Simulation summary

According to r2SCAN+rVV10, orthorhombic SrCaC2O6 (101) in Pmc21 has a surface energy σ of 0.90 J/m².
At the r2SCAN meta-GGA level, the (112) surface of Sc5Bi4Se in I4/mmm shows a surface energy σ of 0.55 J/m².